Compound  Space group  Functional  Formation energy from the elements [eV per atom]
NbTa4Mo4  Imm2  BEEF-vdW  -0.15